Task: estimate the r²SCAN result for NiCoGe2Si2 (R3m).
Answer: ρ0λ along c 16.58 10⁻¹⁶ Ω m²

Task: estimate the PBEsol result for Ca2Cu3Si (R-3m) (on the lattice of Ca2Ir3Si).
Answer: ρ0λ along c 11.40 10⁻¹⁶ Ω m²

Task: estimate the r²SCAN result for LaMo2Si2C (P4/mmm).
Answer: ρ0λ along c 17.26 10⁻¹⁶ Ω m²

Q: What does r²SCAN give for Pt2InGa (P4/mmm)?
A: The ρ0λ along c is 10.89 10⁻¹⁶ Ω m².

Task: estimate the r²SCAN result for ZrNi2P2 (P-3m1).
Answer: ρ0λ along c 7.796 10⁻¹⁶ Ω m²

Task: estimate the r²SCAN result for PtRh2 (P-3m1) (on the lattice of PtPd2).
Answer: ρ0λ along c 4.513 10⁻¹⁶ Ω m²

Q: What does r²SCAN give for LaZnGe3 (I-4m2)?
A: The ρ0λ along c is 16.36 10⁻¹⁶ Ω m².

Task: estimate the PBEsol result for CoSn2 (I4/mcm).
Answer: ρ0λ along c 19.69 10⁻¹⁶ Ω m²

Q: What does r²SCAN give for Ti2VWN2 (P4mm)?
A: The ρ0λ along c is 37.10 10⁻¹⁶ Ω m².

Q: What does r²SCAN give for Ta3W2Mo (P4/mmm)?
A: The ρ0λ along c is 7.350 10⁻¹⁶ Ω m².

Task: estimate the PBEsol result for Sc3RhGa2 (P4/mmm).
Answer: ρ0λ along c 21.42 10⁻¹⁶ Ω m²

Q: What does r²SCAN give for MoNiCu2 (P4mm)?
A: The ρ0λ along c is 15.20 10⁻¹⁶ Ω m².

Q: What does PBEsol give for Ga2Al (P4/mmm)?
A: The ρ0λ along c is 5.743 10⁻¹⁶ Ω m².

Q: What does PBEsol give for Hf2Zr3Rh (R-3m) (lattice fixed to that of Hf2Ti3Rh)?
A: The ρ0λ along c is 11.03 10⁻¹⁶ Ω m².

Task: estimate the PBEsol result for Y3AsS2 (P-3m1) (lattice fixed to that of Sc3AsS2).
Answer: ρ0λ along c 17.48 10⁻¹⁶ Ω m²

Q: What does PBEsol give for PtAl3 (P-3m1)?
A: The ρ0λ along c is 10.15 10⁻¹⁶ Ω m².

Q: What does r²SCAN give for Mg3Y2Sc (P4/mmm)?
A: The ρ0λ along c is 14.85 10⁻¹⁶ Ω m².

Q: What does SOGGA11 give for PtNiCuAl3 (P3m1)?
A: The ρ0λ along c is 15.46 10⁻¹⁶ Ω m².

Task: estimate the PBEsol result for SrAgSi3 (I4mm).
Answer: ρ0λ along c 52.04 10⁻¹⁶ Ω m²

Q: What does PBEsol give for Hf3ZrAl2 (P-3m1) (lattice fixed to that of Hf3NbAl2)?
A: The ρ0λ along c is 8.725 10⁻¹⁶ Ω m².

Task: estimate the r²SCAN result for Mg2Y3Ag (P4/mmm).
Answer: ρ0λ along c 16.39 10⁻¹⁶ Ω m²

Q: What does r²SCAN give for Co2Ge2Si (P-3m1)?
A: The ρ0λ along c is 17.33 10⁻¹⁶ Ω m².

Task: estimate the r²SCAN result for Pd2Si (R-3m).
Answer: ρ0λ along c 14.12 10⁻¹⁶ Ω m² and E − E(P-62m) 87.31 meV per atom

Task: estimate the PBEsol result for CaZn2AlSi (I-4m2).
Answer: ρ0λ along c 124.5 10⁻¹⁶ Ω m²